Calculations on Al2Cu9Ru (space group #164) (P = 10 GPa) with DFT (r2SCAN) yield a dilatation ΔV/V of -5.212 %. With DFT (r2SCAN), we obtain for copper antimony disulphide (space group #160) (P = 2 GPa) a dilatation ΔV/V of -3.643 %. Calculations on GdYbAl2O6 (space group P-3m1) (at 10 GPa) with DFT (PBEsol) yield a dilatation ΔV/V of -4.713 %. With DFT (PBEsol), we obtain for TiZrBa2O6 (space group #123) (P = 8 GPa) a dilatation ΔV/V of -4.200 %. With DFT (r2SCAN), we obtain for InCuAg2Au (space group #160) (P = 2 GPa) a dilatation ΔV/V of -1.886 %. With PBE+D3(BJ), we obtain for 2H-WSe2 (space group P63/mmc) (at 3 GPa) a dilatation ΔV/V of -4.659 %. Calculations on Te2MoO9 (space group #123) (P = 5 GPa) with DFT (PBE) yield a dilatation ΔV/V of -2.803 %. Calculations on Zn2SeTe (space group #156) (P = 2 GPa) with DFT (PBEsol) yield a dilatation ΔV/V of -3.252 %.